First-principles data

crystal & symmetry & system & theory & result \\
\hline
AlIr$_{2}$Mg & P4/mmm & 193Ir Mössbauer resonance & DFT (r2SCAN) & isomer shift at Ir nuclei with respect to a metallic Ir absorber -0.38 mm/s \\
AgBa$_{2}$Pt$_{3}$Si$_{4}$ & P$\bar{4}$m2 & - & DFT (r2SCAN) & DOS at E$_{F}$ with SOC 0.49 per eV per atom \\
Rb2Sb4O11 & C2/m & - & DFT (r2SCAN) & energy separation between the two highest valence bands 0.00 eV \\
NiO$_{6}$PtTa & P4$_{2}$nm & - & r2SCAN+U & resistivity × MFP, worst axis 83.2 ×10⁻¹⁶ Ω m²; charge-current spin polarization P$_{j}$ -65 % \\
CoF$_{6}$Li$_{4}$ & Cmcm & - & r2SCAN+U shifted to the HSE06 gap & n$_{∞}$ 1.46; optical permittivity ε$_{opt}$ 2.13; refractive index at 589 nm 1.47; optical anisotropy Δn in the long-wavelength limit 0.017; birefringence (λ = 589 nm) 0.018; ν$_{d}$ 89 \\
Br$_{6}$Cs$_{4}$Eu & R$\bar{3}$c & - & hybrid DFT (HSE06) & calculated direct band gap 3.18 eV \\
BRhTa & Cmcm & - & DFT (r2SCAN) & resistivity × MFP, worst axis 23.5 ×10⁻¹⁶ Ω m²; charge-current spin polarization P$_{j}$ 12 % \\
Sc2Pt9Ga & P4/mmm & - & DFT (r2SCAN) & volume-normalized absorption cross section of a small nanosphere in water (400–700 nm) 8.2 μm²/μm³; volume-normalized absorption cross section of a small nanosphere in water (700–1350 nm) 4.5 μm²/μm³ \\
CaIr2Ge2 & I4/mmm & - & hybrid DFT (HSE06) & calculated E$_{g}$ 0.00 eV \\
B$_{2}$O$_{6}$TiTl$_{2}$ & R$\bar{3}$m & - & r2SCAN+rVV10 & conduction-band density-of-states effective mass 2.6 m_0; effective conduction band density of states (300 K) 1e+20 cm^-3; energy separation to the next conduction band 0.30 eV; effective mass of holes 2.2 m_0; m$_{h}$* (DOS) 4.1 m_0; effective density of states in the valence band at 300 K 2e+20 cm^-3 \\
Ge$_{3}$SeTe$_{2}$ & C2/m & - & hybrid DFT (HSE06) & calculated E$_{g}$ 0.47 eV \\
LuRb$_{6}$S$_{4}$ & P6$_{3}$mc & - & r2SCAN+rVV10 & electron count per formula unit in the interstitial region 0.25 \\